Calculated properties

- hydroxylated monoclinic HfO2(001) surface (7.6 bridging OH/nm²), O atom (bonded to C, and to Hf of the surface) of intact adsorbed acetylacetone (enol), surface coverage 0.95 nm⁻²: PBEsol ΔSCF on r2SCAN+rVV10 geometries (remark: its lab check passed, but had no case like this; at best metastable, as a reacted form is lower) core-level O 1s binding energy (from the vacuum level of the adsorbate-free surface, calibrated to one measured line) 536.96 eV, core-level O 1s binding-energy shift (relative to the substrate's own line) 1.56 eV
- amorphous Si:H at 10 at.% H concentration (cell composition H12Si108), reaction Si-H + CH3OH → Si-OCH3 + H2 of one molecule with one Si-H bond, one selected 1.5 Å bond with a low TS, the attacked Si bonded to H at 1.50 Å and to Si at 2.32, 2.36 and 2.37 Å, the leaving H bonded to 1 Si: transition-state theory on r2SCAN+rVV10 (remark: not checked against measurements; a learned potential made the glass; other bonds change too; some cells of the glass have a lower form; may be several orders of magnitude too high; no tunnelling or back reaction) log10 of the rate per bond in s⁻¹ (in equilibrium with the gas at 1 bar, 25 °C) -15.9
- hydroxylated α-Al2O3(0001) surface with 15.3 nm⁻² of bridging OH, reaction O-H* + (O)2TaCl3* → (O)3TaCl2* + HCl (later ligand exchange; following O-H* + TaCl5 → O-TaCl4* + HCl and then O-H* + O-TaCl4* → (O)2TaCl3* + HCl; the grafted Ta is bonded to two O and one OH of the surface), 1.37 nm² supercell: transition-state theory on rev-vdW-DF2//r2SCAN+rVV10 (remark: r2SCAN+rVV10 missed its lab check on barriers; the products lie above the transition state) log10 of the rate constant of crossing the barrier in s⁻¹ (100 °C) 2.5, log10 of the rate constant of crossing the barrier in s⁻¹ (200 °C) 4.8, log10 of the rate constant of crossing the barrier in s⁻¹ (300 °C) 6.3, log10 of the rate constant of crossing the barrier in s⁻¹ (400 °C) 7.3
- Ta4N5 (I4/m, #87), Sn-for-N substitution (Sn_N), most stable of the symmetry-inequivalent sites: r2SCAN meta-GGA Bader charge of Sn 1.17 e, magnetic moment of Sn 0 μB, relaxation volume 8.6 Å³, shortest Sn-N distance 2.23 Å, shortest Sn-Ta distance 2.77 Å
- rhombohedral perovskite lanthanum aluminium oxide, C interstitial (C_i): G0W0@r2SCAN + r2SCAN relaxation energies (remark: r2SCAN misplaces the host's 4f levels; a lower state may be missing; a charge may not be stable; the host's gap may be too narrow; not converged with the cell's size; not checked against measurements) transition level above valence band (+3/+2) 2.61 eV
- Ru(CH2CHCH2)2(cod) adsorbed on Ru(0001) precovered with 10.1 H per nm², 1.59 nm² cell, cod: 1,5-cyclooctadiene: rev-vdW-DF2 (remark: this method missed its lab check on clean surfaces; it may split as it lands; the search may have missed a lower arrangement of the layer) change in adsorption energy from the clean surface (positive if weaker) 0.21 eV
- InP(110) (clean surface), Cl atom (bonded to In of the surface) of reacted SiH2Cl2 (split into ClH2Si (on P) and Cl (on In)), surface coverage 0.68 nm⁻²: r2SCAN ΔSCF on r2SCAN+rVV10 geometries (remark: its lab check passed, but had no case like this; other products may be lower) core-level Cl 2p3/2 binding energy (from the vacuum level of the adsorbate-free surface, calibrated to one measured line) 202.58 eV
- diamond (carbon), B–Sn defect pair (B_C–Sn_C), +1 charge state, C_3v configuration: PBEsol at r2SCAN's lattice mean distance from B to 3 C neighbours (for the defect's B) 1.531 Å
- a bilayer of ZrSSe (S-Zr-Se from the bottom) on PtSe2 in AbC CbA stacking, sites lettered from the bottom, anions in capitals, strained to a common lattice: HSE06-D3(BJ) on r2SCAN+rVV10 geometries (remark: not checked against measurements) electrostatic potential step (vacuum above minus below) -162.3 mV
- β-Si3N4 (P63/m), Se on N's site, charge -2, spin 1/2, on the N site with 3 Si at a mean 1.74 Å, about C1 symmetry, nucleus: Si with 4 N at 1.70 to 1.75 Å, 5.51 Å from the atom with the most spin: PBEsol on HSE06 geometries (remark: this charge is never the stable one; the isotropic part lacks core polarization) isotropic ²⁹Si hyperfine coupling a -17.3 MHz, axial ²⁹Si hyperfine coupling b (A∥ = a + 2b) -0.94 MHz
- amorphous InGaZnO_x (In/Ga/Zn molar ratio 3/1/2), In atom (with a share of the trapped electrons; neighbours O at 2.08, 2.14, 2.19, 2.29 and 2.43 Å; nearest metal Ga at 2.85 Å; 2.31 Å from the defect) at an O vacancy (charge 0; the missing O was bonded to 3 In and 1 Ga; nearest metals In at 1.5 Å, Ga at 1.8 Å, In at 2.3 Å, In at 2.4 Å and Zn at 3.0 Å): r2SCAN meta-GGA (remark: such values missed their lab check, which had only other elements; a learned potential made the glass; it may ionize in a larger cell) quadrupole coupling C_Q of ¹¹⁵In 241 MHz, field-gradient asymmetry η 0.42
- the reaction Ni(PF3)4* → Ni(PF3)3* + PF3* on Ni/Si-terminated NiSi(111) precovered with 1.9 PF3 per nm², 1.54 nm² cell: harmonic transition-state theory on optB88-vdW//rev-vdW-DF2 (remark: the same calculation in rev-vdW-DF2 missed its lab check on clean surfaces' barriers; may be too fast, as any rise to the separated fragments isn't counted) log10 of the forward rate constant in s⁻¹ (200 °C) 0.8, log10 of the forward rate constant in s⁻¹ (300 °C) 2.7, log10 of the forward rate constant in s⁻¹ (400 °C) 4.0, log10 of the reaction probability per collision from the gas (300 °C, if the layer doesn't block it) -6.4
- a shorted capacitor of tetragonal (P4mm) PbZr0.5Ti0.5O3 (001) between Pt(001) electrodes, 16 cation planes thick, ending in (Zr,Ti)O2 below and PbO above, ordered alloy, fcc Pt strained to fit the film, abrupt single-domain model, polarized toward the top interface: r2SCAN+rVV10 (remark: the same calculation in HSE06 missed its lab check) electron barrier (interface that the polarization points away from) 1.47 eV, electron barrier (interface that the polarization points toward) 1.23 eV, hole barrier (interface that the polarization points away from) 1.34 eV, hole barrier (interface that the polarization points toward) 1.57 eV
- nitrided SiO2 on Si(001), O atom (bonded to 2 Si at 1.61 to 1.63 Å with an angle of 142°; 2.1 Å from the defect's centre; 5.5 Å into the amorphous SiO2 from the other interface) at a Si dangling bond (backed by three O) with added Cl (charge 0; 5.7 Å into the amorphous SiO2 from the interface) in a stack: HSE06 ΔSCF (remark: atoms' shifts narrowly missed their lab check; one small model of the interface) core-level O 1s binding-energy shift (relative to the same atom without the defect) 0.30 eV
- gallium monoarsenide, As–Ga defect pair (As_Ga–Ga_As), +1 charge state, S = 1/2, symmetry close to Cs: HSE06 hybrid DFT (remark: probably depends on the cell's size; sensitive to the k-mesh) net spin on all the As atoms 0.42 electrons, net spin on all the Ga atoms 0.57 electrons
- substitutional Ga on an Hf site near the amorphous HfO2/amorphous In3GaZn2O8 interface, 2.0 Å into the amorphous HfO2 from interface 2, at a site bonded to 7 O, Fermi level at the VBM of amorphous In3GaZn2O8, against α-Ga and hcp Hf: r2SCAN meta-GGA (remark: one site in one model; not checked against measurements) formation energy (charge +1) 7.02 eV, formation energy (charge -1) 7.73 eV